First-principles data

Calculations on zirconium replacing lutetium (ZrLu) in rhombohedral LuTe2Tl [R-3m] with DD-RSH-CAM yield a (+/0) donor level above the valence band of 0.22 eV, a (+/0) donor level below the conduction band of 0.77 eV, a (0/-) acceptor level above the valence band of 0.73 eV and a (0/-) acceptor level below the conduction band of 0.27 eV. With DD-RSH-CAM, we obtain for an oxygen-site vacancy (VO) in defect spinel O8Ti3Zn2 (Wyckoff position 24e at (0.11, 0.14, 0.39)) (remark: further charges may be stable) a (2+/0) transition level above the valence band of 4.53 eV and a (2+/0) transition level below the conduction band of 1.27 eV. Calculations on niobium replacing hafnium (NbHf) in triclinic ordered Hf0.5Ti0.5O2 [P-1] with r2SCAN with HSE06 band edges yield a (+/0) donor level above the valence band of 3.94 eV, a (+/0) donor level below the conduction band of 0.98 eV and a (0/-) acceptor level below the conduction band of 0.69 eV. Calculations on an indium antisite on the sulfur site (InS) in orthorhombic strontium indium sulfide [Fddd] (Wyck. 32h, x/a = 0.02, y/b = -0.0, z/c = 0.66) with r2SCAN+rVV10 with HSE06 band edges yield a (3+/2+) triple donor level above the valence band of 1.04 eV, a (3+/2+) triple donor level below the conduction band of 2.18 eV and a (2+/+) double donor level above the valence band of 1.08 eV. Calculations on manganese replacing vanadium (Mn(V)) in monoclinic vanadium pentoxide [Cc] (4a (0, 0.13, 0)) with r2SCAN with HSE06 band edges yield a (-/2-) double acceptor level above the valence band of 2.50 eV and a (-/2-) double acceptor level below the conduction band of 0.48 eV. With HSE06 hybrid DFT, we obtain for N on O's site next to Sr on Zr's site in monoclinic ZrO2 [P21/c] (remark: N_O–Sr_Zr(0) is lower with its parts further apart) a (2+/0) transition level above the valence band of 2.03 eV, a (2+/0) transition level below the conduction band of 3.25 eV, a (0/-) acceptor level above the valence band of 2.32 eV and a (0/-) acceptor level below the conduction band of 2.96 eV. Calculations on a selenium antisite on the indium site (SeIn) in tetragonal BCu2InSe4 [I-4] with HSE06 hybrid DFT yield a (+/0) donor level above the valence band of 0.17 eV, a (+/0) donor level below the conduction band of 1.54 eV, a (0/-) acceptor level above the valence band of 1.01 eV, a (0/-) acceptor level below the conduction band of 0.70 eV, a (-/2-) double acceptor level above the valence band of 1.12 eV and a (-/2-) double acceptor level below the conduction band of 0.59 eV. Calculations on Au on Sc's site in half-Heusler ScAuSn [F-43m] with HSE06 hybrid DFT yield a (0/-) acceptor level above the valence band of 0.03 eV, a (0/-) acceptor level below the conduction band of 0.28 eV, a (-/2-) double acceptor level above the valence band of 0.11 eV and a (-/2-) double acceptor level below the conduction band of 0.20 eV. Calculations on a sulfur interstitial (S(i)) in tetragonal ordered CdTe0.2S0.8 [I-4m2] with HSE06 hybrid DFT (remark: further charges may be stable) yield a (2+/0) transition level above the valence band of 0.29 eV and a (2+/0) transition level below the conduction band of 1.09 eV. Calculations on a selenium-site vacancy (VSe) in hexagonal SeTe2 [P6_3mc] with DD-RSH-CAM (remark: further charges may be stable) yield a (2+/0) transition level above the valence band of 0.59 eV and a (2+/0) transition level below the conduction band of 0.11 eV. With HSE06 hybrid DFT, we obtain for a vacancy of Al next to interstitial H in rhombohedral LaAlO3 [R-3c] (remark: a level of v_Al–H_i may be missing; at or just beyond a band edge in HSE06) a (2-/4-) transition level above the valence band of 5.48 eV and a (2-/4-) transition level below the conduction band of -0.01 eV. Calculations on Sb on Sn's site in Ag2SnGeS4 [Pmn21] with HSE06 hybrid DFT yield a (+/0) donor level above the valence band of 1.34 eV, a (+/0) donor level below the conduction band of 0.85 eV, a (0/-) acceptor level above the valence band of 1.58 eV and a (0/-) acceptor level below the conduction band of 0.61 eV. With HSE06 hybrid DFT, we obtain for the vacancy-tin pair (VO–SnGa) in β-gallium oxide [C2/m] (remark: Sn_Ga–v_O(+3) is lower with its parts further apart) a (3+/+) transition level above the valence band of 1.92 eV and a (3+/+) transition level below the conduction band of 2.28 eV. Calculations on an oxygen-site vacancy (VO) in spurrite (CCa5O11Si2) (Wyckoff position 4e at (0.03, 0.15, 0.62)) with DD-RSH-CAM (remark: further charges may be stable) yield a (2+/0) transition level above the valence band of 5.01 eV and a (2+/0) transition level below the conduction band of 3.54 eV. Calculations on the yttrium-phosphorus pair (YGe–PGe) in alpha-quartz germanium dioxide with PBE0 (remark: the host may rearrange around P_Ge–Y_Ge(+2)) yield a (2+/+) double donor level above the valence band of 0.98 eV. With r2SCAN with HSE06 band edges, we obtain for S on O's site in Nd2Ti2O5S2 [I4/mmm] (site 2a at 0 0 0) (remark: further charges may be stable; 4f levels left out) a (2+/0) transition level above the valence band of 0.14 eV.